Computed values

Ge$_2$Ir$_2$LaMg (P$\bar{3}$m1), (10$\bar{1}$0)-oriented surface, 15.0 Å thick layer by DFT-HSE06 => electronic DOS in a window of about ±0.2 eV centered on the Fermi energy 0.404 states/eV per atom
Hf$_5$Zn (Cmmm), (0 1 0)-oriented surface, 6.5 Å thick layer by DFT-PBEsol => electronic DOS in a window of about ±0.2 eV centered on the Fermi energy 1.818 states/eV per atom
Ti2Fe3Pt4 (C2/m), (001) surface, 23.0 Å film by BEEF-vdW (remark: doubtful) => electronic DOS in a window of about ±0.2 eV centered on the Fermi energy 0.840 states/eV per atom, DOS spin polarization near E$_F$ -25.62 %, maximum spin magnetic moment on a single atom 2.948 μB
Pd4Au3Sn (I4/mmm), (100) surface, 8.4 Å film by HSE12s (remark: doubtful) => electronic DOS in a window of about ±0.2 eV centered on the Fermi energy 0.302 states/eV per atom